Computed values

## monoclinic KSn(C$_2$O$_4$)F [P2$_1$/c, monoclinic]
r²SCAN+rVV10 results
elastic modulus c$_{44}$: 17.6 GPa
elastic modulus c$_{55}$: 14.1 GPa
elastic modulus c$_{66}$: 8.2 GPa
elastic modulus c$_{15}$: 2.4 GPa
elastic modulus c$_{25}$: -3.4 GPa
elastic modulus c$_{35}$: -11.4 GPa